aluminum fluoride (space group Cmcm, orthorhombic), Si substitutional on Al (site 1 of 2), on 1 of 6 sublattice sites by LDA -> total spin moment m_s of the cell 0.963 μB, maximum local spin moment 0.745 μB
alpha-gallium oxide(0001) (space group R-3c, rhombohedral), 6.7 Å thick layer by PBEsol -> theoretical band gap E_g 3.11 eV; vs expt.: bulk Ga2O3 (α, corundum, R-3c): band gap = 5.1 eV